Computed values

According to r2SCAN+rVV10, the reaction [C4H9S]* + Al(iBu)3 → iBu* + [C4H9S]Al(iBu)2 (Al(iBu)3 = triisobutylaluminium) at a full inhibitor layer of butanethiol (bound by BuSH → C4H9S* + ½ H2; 6.1 per nm²), less one molecule per cell, on bare W(110) (1.48 nm² cell) (remark: not checked against measurements; from a constrained structure, not a true saddle; the reference layer relaxed to a lower form) has a TS energy relative to separated reactants of 3.62 eV and a barrier height measured from the adsorbed state of 4.34 eV. According to transition-state theory on optB88-vdW//r2SCAN+rVV10, the reaction Hf(OiPr)4 → Hf(OiPr)3* + OiPr* (Hf(OiPr)4 = tetraisopropoxohafnium) on bare Pt(111) (1.67 nm² cell, gas at 10 Pa) (remark: r2SCAN+rVV10 missed its lab check on sticking probabilities; its electronic state is in doubt; the product can fall back, so it assumes a further step that takes 1 s; the saddle may be that of another motion; with estimated vibrations) has a log₁₀ of the net reaction rate per surface site (s⁻¹) at 150 °C, side reactions ignored of -5.1, a log₁₀ of the net reaction rate per surface site (s⁻¹) at 250 °C, side reactions ignored of -3.7, a log₁₀ of the net reaction rate per surface site (s⁻¹) at 350 °C, side reactions ignored of -2.8 and a log₁₀ of the net reaction rate per surface site (s⁻¹) at 450 °C, side reactions ignored of -2.2. At the transition-state theory on r2SCAN+rVV10 level, the reaction O-H* + InMe3 → O-InMe2* + CH4 (InMe3 = trimethylindium) at a full inhibitor layer of aniline (bound by aniline + OH* → C6H6N* + H2O; 4.5 per nm²), less one molecule per cell, on amorphous Al$_2$O$_3$ with 7.2 OH/nm² (1.11 nm² surface unit cell, gas-phase pressure of 10 Pa) (remark: not checked against measurements; one patch of a glass that a learned potential made; the slab has a lower form; with estimated vibrations) shows a log₁₀ of the net reaction rate per surface site (s⁻¹) at 150 °C, side reactions ignored of -5.2, a log₁₀ of the net reaction rate per surface site (s⁻¹) at 250 °C, side reactions ignored of -4.9 and a log₁₀ of the net reaction rate per surface site (s⁻¹) at 350 °C, side reactions ignored of -4.6. At the transition-state theory on r2SCAN+rVV10 level, the reaction [C2H5O]* + Ru(tmm)(CO)3 → [C2H5O]Ru(tmm)(CO)2* + CO (Ru(tmm)(CO)3 = tricarbonyl(trimethylenemethane)ruthenium) at a full inhibitor layer of ethanol (bound by EtOH + OH* → C2H5O* + H2O; 5.7 per nm²) on wurtzite CoO(0001) with 5.7 bridging OH per nm² (a model of cobalt's native oxide) (1.40 nm² cell, gas at 10 Pa) (remark: not checked against measurements; from a constrained structure, not a true saddle; the final products' energy is unknown; with estimated vibrations) shows a log₁₀ of the net reaction rate per surface site (s⁻¹) at 150 °C, side reactions ignored of -48.7, a log₁₀ of the net reaction rate per surface site (s⁻¹) at 250 °C, side reactions ignored of -39.6 and a log₁₀ of the net reaction rate per surface site (s⁻¹) at 350 °C, side reactions ignored of -33.3. According to transition-state theory on rev-vdW-DF2//r2SCAN+rVV10, the reaction HfCp(NMe2)3 → C11H22HfN3* + H* (by C-H scission, on the surface's metal atoms; HfCp(NMe2)3 = (cyclopentadienyl)tris(dimethylamido)hafnium) on bare cubic TaN(100), distorted (1.54 nm² surface unit cell, gas-phase pressure of 10 Pa) (remark: this method missed its lab check on sticking probabilities; a structure isn't fully relaxed; includes a rearrangement of the surface; its electronic state is in doubt; the ideal slab's distortion is peculiar to this cell; with estimated vibrations) has a log₁₀ of the net reaction rate per surface site (s⁻¹) at 150 °C, side reactions ignored of 1.7, a log₁₀ of the net reaction rate per surface site (s⁻¹) at 250 °C, side reactions ignored of 3.7, a log₁₀ of the net reaction rate per surface site (s⁻¹) at 350 °C, side reactions ignored of 4.0 and a log₁₀ of the net reaction rate per surface site (s⁻¹) at 450 °C, side reactions ignored of 4.0. According to transition-state theory on optB88-vdW//r2SCAN+rVV10, the reaction MoO2Cl2 → MoO2Cl* + Cl* on bare WC(0001), W termination (0.88 nm² surface unit cell, gas-phase pressure of 10 Pa) (remark: r2SCAN+rVV10 missed its lab check on sticking probabilities; a bond of the adsorbed molecule is much longer than in the gas; a lower, reacted state exists; a structure isn't fully relaxed; an upper limit; no saddle was found) has a log₁₀ of the net reaction rate per surface site (s⁻¹) at 150 °C, side reactions ignored of 4.3, a log₁₀ of the net reaction rate per surface site (s⁻¹) at 250 °C, side reactions ignored of 4.2, a log₁₀ of the net reaction rate per surface site (s⁻¹) at 350 °C, side reactions ignored of 4.2 and a log₁₀ of the net reaction rate per surface site (s⁻¹) at 450 °C, side reactions ignored of 4.1. According to transition-state theory on r2SCAN+rVV10, (tert-butylimido)tris(dimethylamido)tantalum adsorbed on a full inhibitor layer of (dimethylamino)trimethylsilane (bound by SiMe3(NMe2) + H* → SiC3H9* + C2H7N; 2.8 per nm²), less one molecule per cell, on amorphous SiO2 with 4.1 OH per nm² (1.45 nm² cell, gas at 10 Pa) (remark: not checked against measurements; one patch of a glass that a learned potential made; the slab has a lower form; with estimated vibrations) has a log10 of the fractional coverage of physisorbed or chemisorbed intact molecules in equilibrium with the gas at 250 °C, not counting reactions of -9.4. According to transition-state theory on rev-vdW-DF2//r2SCAN+rVV10, the reaction [CH3S]* + Mo(CO)6 → [CH3S]Mo(CO)5* + CO at a full inhibitor layer of methanethiol (bound by MeSH → CH3S* + ½ H2; 6.2 per nm²), less one molecule per cell, on TiN (100), bare (1.78 nm² surface unit cell, gas-phase pressure of 10 Pa) (remark: not checked against measurements; with estimated vibrations) has a log₁₀ of the net reaction rate per surface site (s⁻¹) at 150 °C, side reactions ignored of -17.5, a log₁₀ of the net reaction rate per surface site (s⁻¹) at 250 °C, side reactions ignored of -14.5 and a log₁₀ of the net reaction rate per surface site (s⁻¹) at 350 °C, side reactions ignored of -12.5. According to transition-state theory on rev-vdW-DF2//r2SCAN+rVV10, the reaction [C4H9S]* + MoO2Cl2 → Cl* + [C4H9S]MoO2Cl* at a full inhibitor layer of butanethiol (bound by BuSH + OH* → C4H9S* + H2O; 3.8 per nm²), less one molecule per cell, on hydroxylated ($\bar{1}$11) surface of monoclinic HfO$_2$ with terminal and bridging OH coverages of 2.3 and 2.3 nm⁻², respectively (1.31 nm² surface unit cell, gas-phase pressure of 10 Pa) (remark: not checked against measurements; from a constrained structure, not a true saddle; in the adsorbed product the ligand only bridges to the surface; the product can fall back, so it assumes a further step that takes 1 s; the separated products may be too high; with estimated vibrations) has a log₁₀ of the net reaction rate per surface site (s⁻¹) at 250 °C, side reactions ignored of -1.2, a log₁₀ of the net reaction rate per surface site (s⁻¹) at 400 °C, side reactions ignored of -2.6 and a log₁₀ of the net reaction rate per surface site (s⁻¹) at 550 °C, side reactions ignored of -4.5. At the transition-state theory on r2SCAN+rVV10 level, the reaction [C6H5O]* + MoCl5 → Cl* + [C6H5O]MoCl4 at a full inhibitor layer of phenol (bound by phenol → C6H5O* + H*; 1.7 per nm²), less one molecule per cell, on NH$_2$/NH-terminated amorphous Si$_3$N$_4$ (4.3 NH$_2$/nm², 4.3 NH/nm²) (1.16 nm² surface unit cell, gas-phase pressure of 10 Pa) (remark: not checked against measurements; from a constrained structure, not a true saddle; its edge-sharing tetrahedra may be unusually reactive; its electronic state is in doubt; one patch of a glass that a learned potential made; the slab has a lower form; with estimated vibrations) shows a log10 of the prefactor of the reaction from the adsorbed state in s⁻¹ at 400 °C of 13.2 and a common logarithm of the forward reaction rate coefficient (per second, from the adsorbed state) at 400 °C of -5.7. At the transition-state theory on optB88-vdW//r2SCAN+rVV10 level, the reaction HfCp(NMe2)3 → C11H22HfN3* + H* (by C-H scission; HfCp(NMe2)3 = (cyclopentadienyl)tris(dimethylamido)hafnium) at a full inhibitor layer of butanoic acid (bound by nPrCOOH → C4H7O2* + ½ H2; 6.1 per nm²), less one molecule per cell, on bare copper(111) (1.48 nm² surface unit cell, gas-phase pressure of 10 Pa) (remark: not checked against measurements; a higher saddle may lie on the way; a product has no bond to the surface, and might desorb; an unconfirmed saddle; the inhibitors move aside, over an unknown barrier; with estimated vibrations) shows a log10 of the back-reaction rate constant in s⁻¹ at 250 °C of -0.6. At the transition-state theory on rev-vdW-DF2//r2SCAN+rVV10 level, tricarbonyl(trimethylenemethane)ruthenium adsorbed on bare rhodium(111) (0.99 nm² supercell) (remark: this method missed its lab check on desorption; its electronic state is in doubt; r2SCAN+rVV10's magnetism here may be an artefact) shows an Arrhenius desorption activation energy of the intact molecule at 250 °C of 2.77 eV, a log10 k$_{des}$ (k$_{des}$ in s⁻¹) for desorption of the intact molecule at 150 °C of -13.7, a log10 k$_{des}$ (k$_{des}$ in s⁻¹) for desorption of the intact molecule at 250 °C of -7.4, a log10 k$_{des}$ (k$_{des}$ in s⁻¹) for desorption of the intact molecule at 350 °C of -3.1 and a log10 k$_{des}$ (k$_{des}$ in s⁻¹) for desorption of the intact molecule at 450 °C of 0.0. At the transition-state theory on r2SCAN+rVV10 level, the reaction MoO2Cl2 → MoO2Cl* + Cl* at a full inhibitor layer of (dimethylamino)trimethylsilane (bound by SiMe3(NMe2) → SiC3H9* + C2H6N*; 1.1 per nm²), less one molecule per cell, on Mo(110), with half a layer of O in threefold hollows (2×1) (1.82 nm² cell, gas at 10 Pa) (remark: not checked against measurements; an unconfirmed saddle; with estimated vibrations) shows an E$_a$(from adsorbed state, 400 °C) in the Arrhenius rate law of 0.37 eV, a log10 of the prefactor of the reaction from the adsorbed state in s⁻¹ at 400 °C of 13.2, a common logarithm of the forward reaction rate coefficient (per second, from the adsorbed state) at 400 °C of 10.4, a log10 of the back-reaction rate constant in s⁻¹ at 400 °C of 11.8 and a log10 of the gross forward rate per site in s⁻¹ at 400 °C, not corrected for the reverse reaction of 4.2. At the r2SCAN+rVV10 level, tricarbonyl(trimethylenemethane)ruthenium adsorbed on a full inhibitor layer of acetylacetone (enol) (bound by Hacac + OH* → C5H7O2* + H2O; 2.5 per nm²), less one molecule per cell, on disordered RuO$_2$ on Ru(0001) with an OH density of 3.8 nm⁻² (ruthenium native-oxide model) (1.57 nm² supercell) (remark: not checked against measurements; one patch of a glass that a learned potential made) shows a molecular E$_{ads}$, negative for exothermic adsorption of -0.89 eV. According to transition-state theory on r2SCAN+rVV10, the reaction Mo(cht)(CO)2* + H2 → MoH(CO)2(cht·H)* (and then MoC9H10O2 leaves to the gas) on AlN(0001), with NH2 on three in four of the top Al atoms and NH3 on the rest, carrying the product of Mo(cht)(CO)3 → Mo(cht)(CO)2* + CO (1.00 nm² surface unit cell, gas-phase pressure of 10 Pa) (remark: not checked against measurements; an upper limit; the polar slab has an unscreened field) has a log₁₀ of the net reaction rate per surface site (s⁻¹) at 150 °C, side reactions ignored of -14.3, a log₁₀ of the net reaction rate per surface site (s⁻¹) at 250 °C, side reactions ignored of -10.9, a log₁₀ of the net reaction rate per surface site (s⁻¹) at 350 °C, side reactions ignored of -8.5 and a log₁₀ of the net reaction rate per surface site (s⁻¹) at 450 °C, side reactions ignored of -6.8. At the transition-state theory on rev-vdW-DF2//r2SCAN+rVV10 level, the reaction CoCp2 → Co(C5H5)* + C5H5* (CoCp2 = bis(cyclopentadienyl)cobalt) at a full inhibitor layer of butanethiol (bound by BuSH → C4H9S* + ½ H2; 5.7 per nm²) on bare ruthenium(0001) (1.57 nm² surface unit cell, gas-phase pressure of 10 Pa) (remark: not checked against measurements; from a constrained structure, not a true saddle; the inhibitors move aside, over an unknown barrier; with estimated vibrations) shows a common logarithm of the forward reaction rate coefficient (per second, from the adsorbed state) at 250 °C of -38.1. At the rev-vdW-DF2//r2SCAN+rVV10 level, the reaction Ru(dmbd)(CO)3 → Ru(dmbd)(CO)2* + CO (Ru(dmbd)(CO)3 = tricarbonyl(2,3-dimethylbutadiene)ruthenium) on amorphous InGaZnO4 with 6.9 OH per nm² (1.16 nm² cell) (remark: not checked against measurements; one patch of a glass that a learned potential made; the slab has a lower form) shows a reaction energy before product desorption, relative to the separated reactants of 0.26 eV, an overall energy change of reaction from isolated reactants to isolated products of 0.53 eV and a desorption energy E$_{des}$ of the gas-phase product of 0.27 eV. At the RPBE//r2SCAN+rVV10 level, an inhibitor layer of butanethiol (bound by BuSH → C4H9S* + ½ H2) on NiAl (110), bare (0.92 nm² supercell) (remark: r2SCAN+rVV10 missed its lab check on layers' densities and losses) shows a differential reaction energy per molecule between coverages of 0 and 1.1 nm⁻² of -0.28 eV. According to optB88-vdW//r2SCAN+rVV10, the reaction Ru(chd)(CO)2* + H2 → RuH(chd)(CO)2* + H* (with that H on an atom that held the fragment) on amorphous MoO3 with 4.1 OH per nm² (a model of molybdenum's native oxide), carrying the product of Ru(chd)(CO)3 → Ru(chd)(CO)2* + CO (1.46 nm² supercell) (remark: not checked against measurements; one patch of a glass that a learned potential made; the precursor's own reaction is doubtful) has a reaction energy before product desorption, relative to the separated reactants of -0.44 eV. According to r2SCAN+rVV10, the reaction Ru(EtCp)(dmpd) → C14H19Ru* + H* (by C-H scission; Ru(EtCp)(dmpd) = (2,4-dimethylpentadienyl)(ethylcyclopentadienyl)ruthenium) on bare C54 TiSi$_2$(001) surface (1.57 nm² supercell) (remark: the slab has a lower form) has a net Bader charge of the reacting Ti atom at the TS of 1.38 e, a net Bader charge of the reacting Si atom at the TS of -0.49 e, a net Bader charge of the reacting C atom at the TS of -0.43 e and a net Bader charge of the reacting H atom at the TS of -0.07 e. At the transition-state theory on rev-vdW-DF2//r2SCAN+rVV10 level, the reaction Hf(NMe2)4 → HfC6H18N3* + C2H5N* + H* (in which further bonds part too; Hf(NMe2)4 = tetrakis(dimethylamido)hafnium) on bare Ta(110) (1.23 nm² cell, gas at 10 Pa) (remark: this method missed its lab check on sticking probabilities; crowded by its periodic images; other bonds change too; with estimated vibrations) shows a log₁₀ of the net reaction rate per surface site (s⁻¹) at 150 °C, side reactions ignored of 4.1, a log₁₀ of the net reaction rate per surface site (s⁻¹) at 250 °C, side reactions ignored of 4.1, a log₁₀ of the net reaction rate per surface site (s⁻¹) at 350 °C, side reactions ignored of 4.0 and a log₁₀ of the net reaction rate per surface site (s⁻¹) at 450 °C, side reactions ignored of 4.0. At the optB88-vdW//r2SCAN+rVV10 level, the reaction MoCl5 → MoCl4* + Cl* at a full inhibitor layer of ethanol (bound by EtOH + OH* → C2H5O* + H2O; 3.4 per nm²), less one molecule per cell, on amorphous WO$_3$ slab with a surface OH density of 4.1 per nm², modeling the native oxide on tungsten (1.46 nm² supercell) (remark: not checked against measurements; a lower path may exist; one patch of a glass that a learned potential made; the top may be a constrained point on the way into the layer) shows a TS energy relative to separated reactants of -0.80 eV, a barrier height measured from the adsorbed state of 0.31 eV and a ΔE‡ shift of the TS level by the inhibitor (inhibited − uninhibited, best site on each) of 0.02 eV. At the rev-vdW-DF2//r2SCAN+rVV10 level, the reaction Ru(EtCp)2 → C14H17Ru* + H* (by C-H scission, and then H2O leaves to the gas; Ru(EtCp)2 = bis(ethylcyclopentadienyl)ruthenium) at a full inhibitor layer of 3-hexyne (bound by hexyne + H* → C6H11*; 2.8 per nm²) on Cu2O(100) with 5.6 bridging OH per nm² (a model of copper's native oxide) (1.43 nm² cell) (remark: not checked against measurements; from a constrained structure, not a true saddle; the highest top is that of the by-product's leaving) shows a TS energy relative to separated reactants of 1.88 eV, a barrier height measured from the adsorbed state of 2.51 eV and an energy of an earlier top, at which the bonds change (relative to the separated reactants) of 1.61 eV. According to transition-state theory on rev-vdW-DF2//r2SCAN+rVV10, the reaction C4H9S* → C4H9* + S* at a full inhibitor layer of butanethiol (bound by BuSH → C4H9S* + ½ H2; 5.7 per nm²) on bare iridium(111) (1.59 nm² supercell) (remark: r2SCAN+rVV10 missed its lab check on layers' densities and losses; with estimated vibrations) has an Arrhenius activation energy in the forward direction at 250 °C of 0.64 eV, a decadic logarithm of the rate constant for the forward step in s⁻¹ at 250 °C of 7.0 and a log10 of the gross forward rate per site in s⁻¹ at 250 °C, not corrected for the reverse reaction of 7.0. According to transition-state theory on rev-vdW-DF2//r2SCAN+rVV10, the reaction [C4H9S]* + MoCl5 → Cl* + [C4H9S]MoCl4 at a full inhibitor layer of butanethiol (bound by BuSH → C4H9S* + H*; 3.6 per nm²) on bare CoSi$_2$(111) with the surface stacking sequence Si/Co/Si (1.10 nm² surface unit cell, gas-phase pressure of 10 Pa) (remark: not checked against measurements; each molecule is taken to wait as the bound ion; other bonds change too; the adsorbed precursor is ionized, so this holds only at about one per cell; with estimated vibrations) has a log₁₀ of the net reaction rate per surface site (s⁻¹) at 250 °C, side reactions ignored of -7.2, a log₁₀ of the net reaction rate per surface site (s⁻¹) at 400 °C, side reactions ignored of -5.7 and a log₁₀ of the net reaction rate per surface site (s⁻¹) at 550 °C, side reactions ignored of -4.9. At the transition-state theory on HSE06-D3(BJ)//r2SCAN+rVV10 level, the reaction Mo(PhEt)2 → Mo(PhEt)* + PhEt (Mo(PhEt)2 = bis(ethylbenzene)molybdenum) on H/4H-SiC(0001) (one H on every first-layer Si) (0.98 nm² surface unit cell, gas-phase pressure of 10 Pa) (remark: r2SCAN+rVV10 missed its lab check on sticking probabilities; a lower path may exist; crowded by its periodic images; on the hexagonally stacked one of this polytype's two terraces) shows an E$_a$(from adsorbed state, 250 °C) in the Arrhenius rate law of 2.16 eV and a common logarithm of the forward reaction rate coefficient (per second, from the adsorbed state) at 250 °C of -7.7.